First-principles data

Calculations on the aqueous cleavage of the Si-Si bond of SiH(OSiH3)(SiH3)-SiH3 (a cluster model of silicon's native oxide) by water (helped by H3PO4) (3 further explicit waters, etchant at 1 mol/L, an alternative to the lowest path found, associative path) with ωB97M-V/C-PCM//B3LYP-D4 (remark: this method missed its lab check) yield a ΔG‡(25 °C, largest rise from reactants or any earlier minimum) of 139.1 kJ/mol. With LC-ωPBE-D3(BJ)/SMD//B3LYP-D4, we obtain for the aqueous cleavage of the Ge-O bond of Ge(GeH3)3-OH (a cluster model of germanium) by acid hydrolysis with H3O⁺ (3 further explicit waters, etchant at 1 mol/L, associative path) (remark: this method missed its lab check; the vibrations don't confirm a saddle) a ΔG‡(25 °C, largest rise from reactants or any earlier minimum) of 31.5 kJ/mol and a base-10 logarithm of the per-bond Eyring rate in s⁻¹ at 25 °C and an etchant concentration of 1 mol L⁻¹ of 7.3.